Computed values

According to PBE+D3(BJ), ordered WSe1.75Te0.25 (space group P3m1, no. 156) (+3% (0001) biaxial strain) has an electron effective mass of 0.45 m_e.